compound; case; theory; remark; transition level above valence band of 4H-SiC (+3/+2) [eV]; transition level above valence band of 4H-SiC (+3/+1) [eV]; transition level above valence band of 4H-SiC (+2/+1) [eV]
O vacancy with added H near the interface of SiO2 on the polar faces of 4H-SiC (model 3); d = 0.8 Å into a-SiO₂ from interface 1, 4H-SiC(0001) Si face / a-SiO₂; TASK; "one site in one model; one charge is only metastable; the passivant doesn't stay bonded at the defect; the same calculation in HSE06 missed its lab check"; -0.96; -1.40; -1.84